Simulation summary

GGA-PBEsol predicts that a sheet of TiS2 has a density of electronic states g(E) within roughly 0.4 eV on either side of the Fermi level of 0.176 states/eV per atom.
revPBE gives HfZrTi6N8 [Amm2] a density of electronic states g(E) within roughly 0.4 eV on either side of the Fermi level of 0.422 states/eV per atom and an enthalpy of mixing ΔH_mix from the Cmmm end members ZrTi₃N₄ and HfTi₃N₄ of -0.373 meV atom⁻¹.
GGA-PBEsol predicts that Au substituting for Ni (16-fold site) in HfNi5 [F-43m] (1 in 20) (remark: doubtful) has a density of electronic states g(E) within roughly 0.4 eV on either side of the Fermi level of 0.978 states/eV per atom.
GGA-PBEsol predicts that a Ca dopant on an Y site in tetragonal Y₂MgGe₂ [P4/mbm, #127] (1 in 12) has a density of electronic states g(E) within roughly 0.4 eV on either side of the Fermi level of 0.348 states/eV per atom.